Q: What does PBE give for the (0 1 0) surface plane of HfVSi4 (Amm2, No. 38) (3.6 Å thick film)?
A: The mean distance to the nearest neighbour is 2.456 Å, the distance between the film's outermost nuclei is 3.217 Å and the shortest distance between two atoms is 2.363 Å.